We ran r²SCAN on the (01-12) Al3 Co1 Fe1 surface (space group P3m1) and found that its surface formation energy is 1.85 J/m2.
We ran r²SCAN on YCr2ZrO6 (space group P21) and found that its atomic volume is 10.6 Å^3/atom.
When the (0001) Cd3 Cr8 Ni1 S16 surface (space group P63mc) is calculated with r²SCAN, the surface formation energy is 0.93 J/m2.
When Co1 Cu2 O5 Sb1 (space group P-1) is calculated with r²SCAN+U+rVV10, the E_form is -1.11 eV per atom.
When Hg3 Mg1 O4 (space group C2) is calculated with r²SCAN+rVV10, the calculated smallest direct band-gap energy E_g,dir is 1.63 eV.
When the (101) surface of Cr5Si3 (space group F222) is calculated with r²SCAN, the surface formation energy is 1.83 J/m2.
We ran r²SCAN+rVV10 on Ruddlesden-Popper Sr3Mo2O7 (spin-unpolarized) and found that its E_form is -2.74 eV per atom.
We ran r²SCAN on Mg1 Ni2 Pd9 Te2 (space group P4/mmm) and found that its E_form is -0.27 eV per atom.